Calculated properties

RPBE//r²SCAN+rVV10 run on bare Ru(10-10), etch step SF6(g) → 2 F (each on 2 Ru) + SF4 (on 1 Ru), where the SF4 is held only through its F, with no bond from its S to the surface (SF6 breaking its S-F bond), 0.92 nm² cell (remark: not checked against measurements; its electronic state is in doubt; r2SCAN+rVV10's magnetism here may be an artefact) finished: intrinsic activation energy (relative to the adsorbed reactant) = 0.05 eV, transition state energy with respect to the separated reactants = 0.31 eV, reverse barrier = 2.79 eV, maximum energy climb along the reaction path, from any state to a later one = 0.31 eV